DFT results

According to detailed balance with unit sticking on r²SCAN+rVV10//rev-vdW-DF2, C₆H₆ adsorbed on the Si-terminated TiSi(210) surface (b < c < a) (remark: the same calculation in rev-vdW-DF2 missed its lab check on binding energies) has a log10 of the rate constant for desorption in s⁻¹ at 200 °C of 8.6, a log10 of the rate constant for desorption in s⁻¹ at 300 °C of 9.7 and a log10 of the rate constant for desorption in s⁻¹ at 400 °C of 10.4.
At the r²SCAN on r²SCAN+rVV10 geometries level, one H2 molecule in amorphous Ga2O3 (at one cell's bottleneck, in a ring of 4 Ga and 4 O atoms, centred 1.98 Å from the nearest atom of the undisturbed glass, closest contact H to O 1.89 Å) (remark: not checked against measurements; a learned potential made the glass; for the intact gas, which may also react with the glass; a lower site may be missing) shows a migration barrier from the lowest-energy site to the highest saddle point on the most favorable path through the glass of 1.22 eV.
At the LAK on r²SCAN geometries level, a Ga atom (neighbours O at 1.85, 1.90, 2.03 and 2.18 Å; H at 1.55 Å; nearest metal In at 2.87 Å; 1.55 Å from the defect) at interstitial H (charge -1; as H on metal; nearest metals Ga at 1.6 Å, In at 2.6 Å, Zn at 2.7 Å, In at 3.4 Å and Ga at 3.6 Å) in amorphous InGaZnO₄ with a low mass density of 4.75 g cm⁻³ (remark: such values missed their lab check; a learned potential made the glass; usually not the lowest form at this charge) shows a ⁷¹Ga C_Q of -35.5 MHz and an asymmetry parameter η of the electric field gradient tensor of 0.24.
At the B2GP-PLYP-D3(BJ)//ωB97X-D3(BJ) level, electron-impact ion-pair formation from gas-phase ZrCl₂I giving ZrClI⁺ and Cl⁻ (remark: not checked against measurements) shows a thermochemical threshold at 0 K of 8.82 eV.